{"formula": "Sc4TeSe", "sg": "Cmcm", "xc": "r²SCAN", "near-Fermi-level density of states (DOS, window half-width ≈ 0.4 eV) [states/eV per atom]": 0.795, "mixing energy relative to Sc2Te and Sc2Se in the I4/mmm structure [meV atom⁻¹]": 25.61}
{"formula": "monoclinic C6Hf2Nb3Ti(100) slab", "sg": "C2/m", "case": "14.3 Å thick", "xc": "r2SCAN+SOC", "work function [eV]": 3.5}